Computed values

D022 niobium trialuminide
functional: r²SCAN
average volume per atom: 15.8 A^3/atom

O3-NaTiO2
functional: PBE
density of states within about 0.2 eV of the Fermi energy: 0.534 states/eV per atom
avg. Fermi velocity vF: 2.910 10⁵ m/s

Ru2Al3 (space group I4/mmm)
functional: PBEsol
free-carrier plasma energy averaged over all directions: 4.311 eV
intraband plasma energy for polarisation parallel to the basal plane: 4.844 eV
intraband plasma frequency ωp (E ∥ c): 2.970 eV
⟨ρλ⟩ (orientational average): 16.75 10⁻¹⁶ Ω m²
ab-plane ρ × λ: 13.61 10⁻¹⁶ Ω m²
ρλ figure of merit for c-axis transport: 31.04 10⁻¹⁶ Ω m²

Hf2VN3 (space group P-3m1)
functional: PET-OMAD-S (machine-learned potential)
lowest zone-center optical phonon frequency (negative if imaginary): 107.0 cm^-1